DFT results

Q: What does DFT-r2SCAN give for IrRuCu2Al4 [P3m1]?
A: The density is 7.616 g/cm³, the mean distance to the nearest neighbour is 2.503 Å, the lattice constant a is 4.133 Å, the lattice constant c is 7.787 Å and the mean distance from the Ru site to its 11 nearest neighbours is 2.648 Å.

Q: What does DFT-r2SCAN give for the tantalum tungsten nitride Ta5W3N8 [C2/m]?
A: The density is 15.56 g/cm³, the mean distance to the nearest neighbour is 2.206 Å, the lattice constant a is 9.910 Å, the lattice constant b is 5.776 Å, the lattice constant c is 5.849 Å and the β of the conventional cell is 90.13 °.

Task: estimate the rVV10 result for VTi2S3Se3 [P3m1].
Answer: density 4.328 g/cm³, mean distance to the nearest neighbour 2.483 Å, lattice constant a 3.453 Å, lattice constant c 17.83 Å and mean distance from the Ti site to its 6 nearest neighbours 2.475 Å

Task: estimate the DFT-r2SCAN result for AlGaSbBi [I2_12_12_1].
Answer: density 5.798 g/cm³, mean distance to the nearest neighbour 2.694 Å, lattice constant a 6.251 Å, lattice constant b 6.252 Å, lattice constant c 12.53 Å and mean distance from Ga to its 4 nearest neighbours 2.704 Å

Task: estimate the DFT-HSE06 result for Cs4Au4Se2TeS [Imm2].
Answer: density 5.782 g/cm³, mean distance to the nearest neighbour 2.834 Å, lattice constant a 7.379 Å, lattice constant b 14.62 Å, lattice constant c 8.716 Å and mean distance from the Cs site to its first shell of neighbours 3.994 Å

Task: estimate the DFT-r2SCAN result for the tantalum niobium vanadium carbide TaNb2VC4 [P3m1].
Answer: density 7.850 g/cm³, mean distance to the nearest neighbour 2.094 Å, lattice constant a 3.626 Å, lattice constant c 8.655 Å and mean distance from the V site to its 4 nearest neighbours 2.096 Å

Task: estimate the DFT-r2SCAN result for YCr2SiP [I4mm] (remark: not the ground state).
Answer: density 5.190 g/cm³, mean distance to the nearest neighbour 2.511 Å, lattice constant a 3.983 Å, lattice constant c 10.16 Å and mean distance from the Cr site to its 4 nearest neighbours 2.381 Å

Experiment gives AlTaO4 (alumotantite, Pbcn) a density of 7.47 g/cm³.
Task: estimate the DFT-HSE06 result for aluminum tantalate [F-43m].
Answer: density 3.199 g/cm³, mean distance to the nearest neighbour 1.760 Å, lattice constant a 8.265 Å and mean distance from the Ta site to its 4 nearest neighbours 1.834 Å

As measured, Gd2O3 (Ia-3) has a density of 7.6 g/cm³ (X-ray density).
Q: What does DFT-PBEsol give for gadolinium oxide [R-3c]?
A: The density is 8.050 g/cm³, the mean distance to the nearest neighbour is 2.262 Å, the lattice constant a is 5.860 Å, the lattice constant c is 15.09 Å and the mean distance from Gd to its 6 nearest neighbours is 2.317 Å.

Q: What does DFT-r2SCAN give for the silver lithium cadmium oxide AgLiCdO2 [C2/m]?
A: The density is 6.692 g/cm³, the mean distance to the nearest neighbour is 2.024 Å, the lattice constant a is 11.41 Å, the lattice constant b is 3.371 Å, the lattice constant c is 6.692 Å and the β of the conventional cell is 91.95 °.

Q: What does HSE06+D3 give for Zr3S4Se2 [P31m]?
A: The density is 4.277 g/cm³, the mean distance to the nearest neighbour is 2.582 Å, the lattice constant a is 6.401 Å, the lattice constant c is 6.126 Å and the mean distance from Zr to its 6 nearest neighbours is 2.598 Å.

Task: estimate the DFT-r2SCAN result for NiCo2Al3 intermetallic [P4/mmm].
Answer: density 6.240 g/cm³, mean distance to the nearest neighbour 2.452 Å, lattice constant a 2.829 Å, lattice constant c 8.566 Å and mean distance from the Ni site to its 12 nearest neighbours 2.589 Å